{"formula": "InLa14Sn", "sg": "P4/mmm", "xc": "r2SCAN", "bulk modulus B0 [GPa]": 29}
{"formula": "PPd4", "sg": "I41/a", "xc": "r2SCAN", "bulk modulus B0 [GPa]": 165, "lab value": "PPd4 (amorphous): bulk modulus = 160 GPa"}